1. α-quartz SiO2(0001) slab at a geminal hydroxyl coverage of 9.7 OH/nm², etch step (*O)2SiF2 + CF4(g) → (*O)SiF3 + *OCF3 (CF4 breaking the Si-O back bond), 1.44 nm² supercell: HSE06-D3(BJ)//r2SCAN+rVV10 (remark: r2SCAN+rVV10 missed its lab check on barriers; a lower path may exist) barrier height ΔE‡ above the adsorbed pre-reaction complex 4.64 eV, TS energy relative to isolated reactants 4.53 eV, reverse activation energy 2.42 eV, largest energy rise from any state to a later one on the reaction profile (overall barrier) 4.64 eV
2. H/Si(111) at a coverage of one H on every top-layer Si atom, etch step (*Si)SiF3 + HF(g) + H2O(g) → *SiH + H2O(g) + SiF4(g) (HF breaking the last Si-Si back bond, with H2O as the proton's relay), 1.15 nm² supercell: r2SCAN+rVV10 (remark: this method missed its lab check on barriers; a lower path may exist) barrier height ΔE‡ above the adsorbed pre-reaction complex 1.42 eV, TS energy relative to isolated reactants 0.60 eV, reverse barrier from the adsorbed products 2.17 eV